Q: What does r²SCAN on HSE06 geometries give for Ga-site Pt in monoclinic Ga1 In1 O4 Zn1 (space group #10) (Ga and Zn ordered in rows, charge +2, spin 1/2, about C1 symmetry, nucleus: Zn with 4 O at 1.94 to 2.10 Å, 3.51 Å from the atom with the most spin) (remark: the isotropic part lacks core polarization)?
A: The isotropic ⁶⁷Zn hyperfine coupling a is -1.66 MHz and the axial ⁶⁷Zn hyperfine coupling b (A∥ = a + 2b) is 2.04 MHz.

Q: What does PBEsol on HSE06 geometries give for Zn-site Ru in zincite (ZnO) (charge +3, spin 1/2, about Cs symmetry, nucleus: Zn with 3 O at 1.89 to 1.96 Å, 3.12 Å from the atom with the most spin) (remark: the isotropic part lacks core polarization)?
A: The isotropic ⁶⁷Zn hyperfine coupling a is 9.78 MHz and the axial ⁶⁷Zn hyperfine coupling b (A∥ = a + 2b) is 0.75 MHz.